According to SevenNet-l3i5 (machine-learned potential), BaCF in C2/m, #12 has a volume of 22.7 Å³ per atom.